{"formula": "AlB3N4", "sg": "Imm2", "case": "at 1.5 GPa", "xc": "MACE-MPA-0+D3(BJ) (machine-learned potential)", "mean atomic volume [Å³/atom]": 9.5}